Zn-Ti co-doped h-BN-like AlN (8.33% Zn, 8.33% Ti of cation sites), constrained to be planar, epitaxially strained to the (0001) plane of the wurtzite phase at -1% biaxial strain, single Al₄₀Zn₄Ti₄N₄₈ SQS by HSE06 on r2SCAN+rVV10 geometries (remark: not checked against measurements) => total energy relative to the wurtzite-structure film 427.4 meV per formula unit
bond scission of adsorbed NHN that gives N₂* and H* on rhodium (100) by RPBE//rev-vdW-DF2 (remark: not checked against measurements) => reaction energy with each species adsorbed separately -0.29 eV
the reaction Ni(EtCp)* + H* → Ni* + EtCpH* on Al-terminated NiAl(100), EtCpH: 1-ethylcyclopentadiene by rev-vdW-DF2 (remark: the saddle is only one stage's, and another may be higher; DFT didn't follow the whole path; the saddle is mainly another motion than the bond's breaking) => dTS(Ni-C), breaking bond 2.02 Å, transition-state C–H distance for the bond being formed 1.11 Å, TS imaginary mode frequency with a frozen slab (absolute value) 88 1/cm, total net Bader charge of the adsorbed species in the TS geometry -2.99 e, zero-point energy correction to the forward activation energy 0.01 eV
aqueous equilibrium [WO3(H3SiO4)]⁻ + H4SiO4 + H2O ⇌ [WO2(H3SiO4)2(OH)(H2O)]⁻, ligand, in any protonation state: silicate by ωB97M-V/SMD//B3LYP-D4 with 12 explicit outer waters (remark: not checked against measurements, and ωB97M-V/SMD's mean absolute error on binding constants is 2.5 log units) => logarithmic equilibrium constant log K at 25 °C -0.5, standard Gibbs free energy change for the reaction at 25 °C 3.0 kJ mol⁻¹